DFT-r2SCAN predicts that 119Sn Mössbauer spectroscopy of Sc₄RuIr₂Sn (R3̄m, #166) has an isomeric shift of Sn referred to CaSnO₃ or SnO₂ of 1.88 mm/s, a nuclear quadrupole splitting of Sn of 0.00 mm/s, a Sn-site V_zz of -0.058 ×10²¹ V/m² and an asymmetry parameter η of the Sn EFG tensor of 0.00.
DFT-r2SCAN gives GaAl₁₄Si (Amm2, #38) an incompressibility of 89 GPa.
DFT-r2SCAN predicts that CmBS3 (Pna21) has a shortest B–S distance of 1.80 angstrom and a shortest Cm–S bond length of 2.87 angstrom.
DFT-r2SCAN predicts that Na₃LaTi₂Nb₂O₁₂ (C2, #5) has an electron effective mass of 0.76 m_0.
DFT-r2SCAN gives K₂CeUN₄ (P2/m, #10) an electron effective mass of 5.30 m_0.
DFT-r2SCAN predicts that V2CoIr (P4/mmm) has a magnetic moment of 0.00 Bohr magnetons per atom.
DFT-r2SCAN predicts that Sr2Cu7Al12 (P-3) has a mean Bader effective charge Q_B of Sr of 1.31 e, a mean Bader effective charge Q_B of Cu of -2.33 e and a mean Bader effective charge Q_B of Al of 1.14 e.
DFT-r2SCAN predicts that CaAu₈Zn₂ (C2/m, #12) has an Au 5d electron count per atom (filled states) of 9.8, a band center ε_5d − E_F of occupied Au states of -4.59 eV, a Zn 3d electron count per atom (filled states) of 10 and a band center ε_3d − E_F of occupied Zn states of -7.73 eV.
r2SCAN+U+rVV10 gives Fr₂NiCl₅ (P4/mmm, #123) an electron effective mass of 11.00 m_0.
DFT-r2SCAN predicts that Pd₂PtIn (Pmmn, #59) has a reflectivity for light of wavelength 450 nm of 53 %, a reflectivity for light of wavelength 550 nm of 59 %, a reflectivity for light of wavelength 633 nm of 62 % and a reflectivity for light of wavelength 650 nm of 63 %.
r2SCAN+U gives VO(SO4) (P-1) an energy offset ΔE to the next same-spin valence band of 0.00 eV and an absolute VBM↑–VBM↓ separation of 1.09 eV.
r2SCAN+rVV10 shifted to the HSE06 gap predicts that Sb₂O₂(SO₄) (P2₁2₁2, #18) has a refractive index n_a at 589 nm of 1.96, a real part of the refractive index for E ∥ b at 589 nm of 1.98 and a refractive index n_c at 589 nm of 1.91.